First-principles data

diffusion of the pair of substitutional P and a vacancy on Ni sites along the Σ5 (210)[001] symmetric tilt grain boundary in CsCl-type NiAl by RPBE (remark: not checked against measurements; the defect's lowest form includes an antisite, and might come apart) → point-defect segregation energy from bulk NiAl (negative if exothermic) -1.44 eV
diffusion of the Al self-interstitial along the coincidence interface of NiAl(110) with N-terminated wurtzite AlN(000-1), domain-matched at 8:11 surface unit cells, 12.4° twist, AlN carrying strains of 3.7% and -2.7% by RPBE (remark: the same calculation in r2SCAN missed its lab check; an idealized interface; the defect's lowest form includes an antisite, and might come apart) → point-defect segregation energy from bulk NiAl (negative if exothermic) -4.70 eV